crystal  symmetry  system  functional  d$_{NN}$(Ir–N) at q = -1 [Å]  off-centre displacement of the Ir atom at charge -1 [Å]  d$_{NN}$(Ir–N) at q = -2 [Å]  off-centre displacement of the Ir atom at charge -2 [Å]
InAl$_7$N$_8$  Cm  Ir$_{\mathrm{In}}$, atomically ordered alloy  DFT-r2SCAN  2.08  0.20  2.02  0.48